First-principles data

W₃Ru gate on a-Al₂O₃ by DFT (r2SCAN) (remark: a learned potential made the glass) -> work function of the metal surface exposed by separating the interface 4.310 eV, work of separation with slabs frozen at the interface geometry 2.212 J m⁻²
Cd₂SeTe(110)/Mg interface by DFT (r2SCAN) -> specific interface energy γ_i -0.73 J m⁻²
LiPb(11-20) [R-3m]/In₂O₃(110) [Ia-3] by r²SCAN+rVV10 -> smallest cross-interface atomic separation 1.81 angstrom, interface dipole -0.51 eV
LaPt₂(110) [Fd-3m]/CaF₂(110) [Fm-3m] by r²SCAN+rVV10 (remark: this method failed a lab check: work of separation) -> interface separation energy 0.94 J m⁻²
crystalline W₃MoN₄ gate on a-ZrO₂, with 2 O/nm² at the interface by r²SCAN with HSE06 band edges (remark: a learned potential made the glass; doubtful) -> barrier height Φ_Bp 3.857 eV
Ga₂O₃(10-11) [R-3c]/BaO₂(001) [I4/mmm] heterointerface by r²SCAN+rVV10 with HSE06 band edges -> valence band offset (Ga₂O₃ relative to BaO₂) -1.68 eV, conduction band offset (Ga₂O₃ relative to BaO₂) -0.90 eV
Fm-3m Ir2P(110) on Pnma GdScO3(100) by r²SCAN+rVV10 with HSE06 band edges (remark: this method failed a lab check: a barrier's change between two metals on one substrate; 4f levels left out) -> barrier height Φ_Bn 3.28 eV, barrier height Φ_Bp 3.00 eV
SiO₂(amorphous)/HfO₂(largely crystalline) with a layer of 50% Lu–50% Sr mixed oxide by r²SCAN with HSE06's opening (remark: a learned potential made the glass) -> calculated slab band-gap energy 4.870 eV
TaNi₂(001) [I4/mmm]/Sb₂TeSe₂(0001) [R3m] by r²SCAN+rVV10 (remark: this method failed a lab check: work of separation) -> interface separation energy 1.82 J m⁻²
Al₂SiO₅(001) (andalusite structure)–Cu(111) interface by r²SCAN+rVV10 -> interface distance d_int 1.90 angstrom
La(111) [Fm-3m]/ZnO(0001)A [P6₃mc] by r²SCAN+rVV10 (remark: this method failed a lab check: work of separation) -> interface separation energy 3.09 J m⁻²
PtSb(10-10) [P6₃/mmc]/ZnS(100) [F-43m] by r²SCAN+rVV10 (remark: this method failed a lab check: work of separation) -> interface separation energy 0.76 J m⁻²
AlN(000-1)/BeCu interface by r²SCAN with HSE06 band edges (remark: this method failed its lab check) -> barrier height Φ_Bn 2.63 eV, barrier height Φ_Bp 2.98 eV
Ga(100) [Cmce]/SrSe(100) [Fm-3m] by r²SCAN+rVV10 (remark: this method failed a lab check: work of separation) -> interface separation energy 0.60 J m⁻²
crystalline TiZrN₂ gate on a-ZrO₂, with 4.5 O/nm² at the interface by DFT (r2SCAN) (remark: a learned potential made the glass) -> work function of the metal surface exposed by separating the interface 5.827 eV
monolayer BiI₃ stacked on monolayer In2Se3-down by r²SCAN+rVV10 with HSE06 band edges -> conduction band offset (BiI₃ relative to In₂Se₃-down) -0.651 eV